Simulation summary

At the r2SCAN+rVV10 level, a substrate-free HfO$_2$ film 8 cation layers thick, cut parallel to the (110) plane of the monoclinic P21/c crystal (with 5 H2O taken up on each face per 38 Å² cell) (remark: not checked against measurements) shows a mean metal–ligand bond distance ⟨d⟩ in metal layer 1 numbered from the surface and averaged over the two faces of 2.118 angstrom, a mean metal–ligand bond distance ⟨d⟩ in metal layer 2 numbered from the surface and averaged over the two faces of 2.123 angstrom, a mean metal–ligand bond distance ⟨d⟩ in metal layer 3 numbered from the surface and averaged over the two faces of 2.126 angstrom and a mean metal–ligand bond distance ⟨d⟩ in metal layer 4 numbered from the surface and averaged over the two faces of 2.126 angstrom. At the r2SCAN+rVV10 level, a slab model of the tetragonal Hf$_{0.5}$Zr$_{0.5}$O$_2$ (101) surface (P42/nmc, free-standing, 5 cation layers) (indexed on a 3.6 × 3.6 × 5.2 Å cell, Hf and Zr in alternate planes, with 4 HF taken up on each face per 45 Å² cell) (remark: not checked against measurements; it may have no barrier to the lower form; sensitive to the arrangement of H; only metastable) shows a mean cation–anion bond length in cation layer 1 (numbered from the higher-vacuum-level side) of 2.090 angstrom, a mean cation–anion bond length in cation layer 2 (numbered from the higher-vacuum-level side) of 2.145 angstrom, a mean cation–anion bond length in cation layer 3 (numbered from the higher-vacuum-level side) of 2.146 angstrom, a mean cation–anion bond length in cation layer 4 (numbered from the higher-vacuum-level side) of 2.146 angstrom and a mean cation–anion bond length in cation layer 5 (numbered from the higher-vacuum-level side) of 2.091 angstrom. According to r2SCAN+rVV10, a free-standing (101) film of 12 cation layers cut from polar orthorhombic (Pca21) ZrO2 (polar axis c, bare, faces named by its polarization as cut) (remark: not checked against measurements; the film left that phase as it relaxed, and what it became depends on the search) has a ⟨d$_{bond}$⟩ in cation layer 1 from the P+ face of 2.081 angstrom, a ⟨d$_{bond}$⟩ in cation layer 2 from the P+ face of 2.106 angstrom, a ⟨d$_{bond}$⟩ in cation layer 3 from the P+ face of 2.144 angstrom, a ⟨d$_{bond}$⟩ in cation layer 4 from the P+ face of 2.142 angstrom, a ⟨d$_{bond}$⟩ in cation layer 5 from the P+ face of 2.155 angstrom and a ⟨d$_{bond}$⟩ in cation layer 6 from the P+ face of 2.152 angstrom.